DFT results

When a vacuum-separated Hf<sub>0.5</sub>Zr<sub>0.5</sub>O<sub>2</sub> (101) slab containing 6 cation planes and constructed from the tetragonal structure (space group P42/nmc) (indexed on a 3.6 × 3.6 × 5.2 Å cell, Hf and Zr in alternate planes, 1×2 cell, bare) is calculated with r²SCAN+rVV10 (remark: not checked against measurements; the k-mesh can miss a band edge), the electron affinity (from the bulk band edge, face with the higher vacuum level) is 2.76 eV and the electron affinity (from the bulk band edge, face with the lower vacuum level) is 2.72 eV.

When an antipolar o-HfO<sub>2</sub> (100) film (Pbca, freestanding, 6 cation layers thick) (indexed on a 10.0 × 5.2 × 5.0 Å cell, with 1 HCl taken up on each face per 26 Å² cell) is calculated with r²SCAN+rVV10 (remark: not checked against measurements; sensitive to the arrangement of H; the k-mesh can miss a band edge), the electron affinity (from the bulk band edge, mean of both faces) is 3.73 eV.

When a Pbcn ZrO<sub>2</sub> (001) slab in vacuum (6 cation layers) (indexed on a 5.0 × 5.6 × 5.2 Å cell, with 1 H2O taken up on each face per 28 Å² cell) is calculated with r²SCAN+rVV10 (remark: not checked against measurements; the Pbcn crystal isn't quite a minimum; it may have no barrier to the lower form; sensitive to the arrangement of H; only metastable; the k-mesh can miss a band edge), the electron affinity (from the bulk band edge, mean of both faces) is 1.74 eV.